With ωB97X-D3(BJ), we obtain for the silylation channel of the gas-phase TiBr4 + SiH2Cl2 reaction leading to Ti(SiHCl2)Br3 + HBr a Ti-Br distance (reacting bond in the first reactant) of 2.30 Å, a Ti-Br Mayer bond order (reacting bond in the first reactant) of 1.24, a Hirshfeld charge on the Ti in the first reactant of 0.30 e, a H-Si distance (reacting bond in the second reactant) of 1.47 Å and a H-Si Mayer bond order (reacting bond in the second reactant) of 0.94.

Calculations on an O atom (bonded to 2 In and 2 Zn; 3.88 Å from the defect) at interstitial H (charge -1; as a hydroxyl; nearest metals Zn at 2.2 Å, Zn at 2.3 Å, In at 2.5 Å, In at 2.6 Å and In at 2.6 Å) in non-crystalline In-Zn oxide of metal composition In:Zn = 1:3 with LAK on r²SCAN geometries (remark: such values missed their lab check; a learned potential made the glass; it may ionize in a larger cell; metals trap two of the electrons, and in HSE06 such forms are almost never as stable as charge +1; includes a lasting rearrangement of the glass) yield a quadrupole coupling C_Q of ¹⁷O of 1.69 MHz.

Calculations on a C atom (bonded to 2 H and 2 C) of intact adsorbed CpH on pristine RuAl(110) (at a coverage of 1.00/nm²) with RPBE ΔSCF on r²SCAN+rVV10 geometries (remark: its lab check passed, but had no case like this) yield a core-level C 1s binding energy (from the Fermi level, calibrated to one measured line) of 284.40 eV.

With r²SCAN + transition-state theory with r²SCAN vibrations, we obtain for Pd2Si [P-62m] (0.2 at.% excess Si) (remark: this method missed its lab check on diffusion in compounds; the vibrations may not be converged with the k-points; the crystal distorts easily, so it may depend on the cell; may be far off, as the crystal is nearly unstable; a lower path may exist) a log10 of the net-transport (not tracer) diffusivity of whole formula units in cm²/s at 100 °C (along c) of -22.1, a log10 of the net-transport (not tracer) diffusivity of whole formula units in cm²/s at 300 °C (along c) of -15.3, a log10 of the net-transport (not tracer) diffusivity of whole formula units in cm²/s at 400 °C (along c) of -13.5 and a prefactor of the net-transport (not tracer) diffusivity of whole formula units (along c) of 0.002 cm²/s.

With PBEsol on HSE06 geometries, we obtain for a defect pair of interstitial H and Zr incorporated on the Si sublattice in alpha-quartz O2Si (charge 0, spin 1/2, about C1 symmetry, nucleus: O with 2 Si at 1.61 to 1.62 Å, 3.36 Å from the atom with the most spin) (remark: this charge is never the stable one) an isotropic ¹⁷O hyperfine coupling a of -20.5 MHz, an axial ¹⁷O hyperfine coupling b (A∥ = a + 2b) of -1.09 MHz, a quadrupole coupling eQVzz/h of ¹⁷O of -5.11 MHz and a net spin on the atom (in its Voronoi cell) of 0.036 electrons.

With RPBE on r²SCAN+rVV10 geometries, we obtain for single sodium atom on free-standing monolayer 1H-MoS2 with O in place of both S atoms of one column (remark: not checked against measurements) a barrier to pass through the sheet from where it lands of 7.22 eV.

With HSE06-D3(BJ)//r²SCAN+rVV10, we obtain for the reaction Al(NMe2)2* + F* → Al vacancy + AlF(NMe2)2(g) at a top Al atom (originally bonded to 2 O and 2 F) on amorphous-phase Al2O3, θ(F) = 7.2 nm⁻² (cell area 1.11 nm²) (remark: not checked against measurements; a state may be metastable; one patch of a glass that a learned potential made; the surface is metastable, as it has a lower form) a desorption energy of the etch product of 3.09 eV.

With r²SCAN+rVV10, we obtain for the reaction Zn-O + H2O → Zn-OH + H-O of one molecule with one Zn-O bond in InGaZnO4 (amorphous) (at one 1.97 Å bond chosen for a low-energy saddle point, where the Zn under attack has 4 O neighbours and the leaving O has 2 Zn and 2 In, its other bonds lying at 84°, 113° and 166° to this one) (remark: barely checked against measurements; a learned potential made the glass; other bonds change too; probably about 0.2 eV too low, to judge by coupled cluster on molecules; the search is unsure in glasses with a metal; the attacked bond doesn't fully break) a transition-state energy (relative to the free gas and the empty glass) of -0.14 eV.

With ωB97M-V/SMD//B3LYP-D4 with 12 explicit outer waters, we obtain for the loss of H⁺ from the monoanion C6H8N3O2⁻ to form the dianion C6H7N3O2²⁻ in water (ligand, in any protonation state: L-histidinate) (remark: the method's mean absolute error on like measurements is 1.1 log units) a pKa at 25 °C of 14.4 and a standard Gibbs energy of reaction at 25 °C of 82.1 kJ/mol.

With HSE06 hybrid DFT, we obtain for B interstitial migration in HfO4Zr [No. 7] (an ordered alloy, path: the lowest for long-range travel along one line, charge -1) (remark: a rival form or path lies close; not checked against measurements) a lowest principal value of the saddle's elastic dipole less the ground state's orientation average (positive if it expands the crystal) of -2.8 eV, a middle principal value of the saddle's elastic dipole less the ground state's orientation average (positive if it expands the crystal) of 0.0 eV and a highest principal value of the saddle's elastic dipole less the ground state's orientation average (positive if it expands the crystal) of 14.6 eV.

With r²SCAN-D4//ωB97X-D3(BJ), we obtain for the gas-phase dissociation GaF3(SMe2) → GaF2(SMe2) + F (remark: not checked against measurements) a bond dissociation energy at 0 K of 5.43 eV.

With r²SCAN+rVV10, we obtain for the reaction SiH3CH3(g) → SiH2CH3* + H* (dissociative adsorption) at the two atoms of the upper terrace's last dimer (bare Si and bare Si) on otherwise H-covered Si(001)-2×1 with rebonded SB steps (4.73 nm² cell) a zero-point correction to the activation barrier (from the adsorbed state) of -0.01 eV, a zero-point correction to the transition-state energy (relative to the separated reactants) of 0.01 eV, a zero-point correction to the adsorption energy before reaction of 0.02 eV and a zero-point correction to the reaction energy (from the separated reactants to the product) of 0.04 eV.